DFT results

## Ba$_3$Sr$_2$CaO$_6$ (C2, no. 5)
DD-RSH-CAM results
calculated VBM–CBM gap: 5.22 eV

## HfCrRuAl (F$\bar{4}$3m, no. 216), +2.4% biaxial strain in the (111) plane, other dimensions held
HSE06 results
calculated VBM–CBM gap: 0.32 eV

## InGaS$_3$ (Cmc2$_1$, no. 36), +2.4% biaxial strain in the (010) plane
r2SCAN+rVV10 results
average electron effective mass: 0.21 m_0

## Ta2TiGe3C6 (P3m1), on the lattice of Ta2TiSi3C6
r2SCAN results
DOS within ~0.4 eV of E$_F$: 0.281 states/eV per atom

## AgCd$_2$AlS$_4$ (Ama2, no. 40)
SevenNet-0 (machine-learned potential) results
polycrystalline shear modulus in the Voigt-Reuss-Hill approximation: 12.72 GPa
E$_{Hill}$: 35.00 GPa
max. Γ phonon freq. (computed cell): 399.0 cm⁻¹
energy relative to the ordered I$\bar{4}$2m structure: 61.95 meV/atom
ν$_H$: 0.376
polycrystalline P-wave velocity: 3.901 km s⁻¹

## C13H6Cl2N3O2 (P21/c)
mBEEF results
calculated VBM–CBM gap: 0.83 eV

## Cd$_4$Pd$_2$GaAl (P$\bar{6}$m2, no. 187)
r2SCAN results
theoretical density: 8.518 g/cc
mean NN distance: 2.715 Å
length of lattice vector a: 4.403 Å
lattice parameter c: 8.814 Å
average Cd-site bond length (11 nearest neighbors): 2.941 Å

## AlRuNi$_2$C (P4/mmm, no. 123)
PET-OMat-S (machine-learned potential) results
formation enthalpy: -0.22 eV atom⁻¹